First-principles data

We ran GGA-PBE on the (010) orthorhombic Ge2NiPt surface [Pmc21] (slab thickness = 18.2 Å) and found that its surface energy γ is 1.6 J/m^2.

When the (100) tetragonal Al3Sn surface [I4/mmm] (slab thickness = 6.4 Å) is calculated with GGA-PBEsol, the surface energy γ is 0.7 J/m^2.

We ran GGA-PBEsol on the (10-10) hexagonal CdCu2Li surface [P63/mmc] (slab thickness = 3.7 Å) and found that its surface energy γ is 1.3 J/m^2.

We ran GGA-PBE on the (100) monoclinic AlAsMn2 surface [P21] (slab thickness = 4.7 Å) and found that its surface energy γ is 1.3 J/m^2.

When the (110) tetragonal B2HfTa surface [P4/mmm] (slab thickness = 7.0 Å) is calculated with LDA (remark: doubtful: it includes the strain energy of another functional's geometry), the surface energy γ is 2.7 J/m^2.

We ran GGA-PBEsol on a (11-20) slab of rhombohedral YCoO3 (yttrium orthocobaltite) [R-3c] (slab thickness = 5.3 Å) and found that its surface energy γ is 1.2 J/m^2.

We ran GGA-PBE on the (001) monoclinic Al2O7Si2 surface [C2/c] (slab thickness = 8.8 Å) (remark: doubtful: it includes the strain energy of another functional's geometry) and found that its surface energy γ is 1.4 J/m^2.

We ran GGA-PBEsol on the (11-20) α-germanium(II) telluride surface [R3m] (slab thickness = 10.4 Å) and found that its surface energy γ is 0.4 J/m^2.

When the (100) monoclinic As4LaSr2Ta surface [C2/m] (slab thickness = 21.4 Å) is calculated with r²SCAN (remark: doubtful: it includes the strain energy of another functional's geometry), the surface energy γ is 1.2 J/m^2.

When the (001) D0a Ni3Ta surface (slab thickness = 9.0 Å) is calculated with EAM (force field), the surface energy γ is 2.7 J/m^2.

We ran MACE-MPA-0 (machine-learned potential) on a (110) slab of tetragonal ScTaO4 (scandium orthotantalate) [I41md] (slab thickness = 9.5 Å) and found that its surface energy γ is 1.0 J/m^2.

We ran GGA-PBEsol on the (11-20) trigonal ordered CdSe0.5Te0.5 surface [P3m1] (slab thickness = 6.6 Å) (remark: doubtful: it includes the strain energy of another functional's geometry) and found that its surface energy γ is 0.3 J/m^2.

When the (001) surface of rock-salt PbSe [Fm-3m] (9.3 Å film) is calculated with GGA-PBEsol, the surface energy γ is 0.3 J/m^2.

When the (100) orthorhombic GePdPtSi surface [Pmn21] (slab thickness = 5.4 Å) is calculated with LDA (remark: doubtful: it includes the strain energy of another functional's geometry), the surface energy γ is 1.6 J/m^2.

We ran GGA-PBE on the (0001) trigonal CrRe2 surface [P-3m1] (slab thickness = 19.7 Å) (remark: doubtful) and found that its surface energy γ is 2.2 J/m^2.

When the (010) orthorhombic As2GaIn2Sb surface [Imm2] (slab thickness = 13.1 Å) is calculated with GGA-PBEsol (remark: doubtful: it includes the strain energy of another functional's geometry), the surface energy γ is 0.6 J/m^2.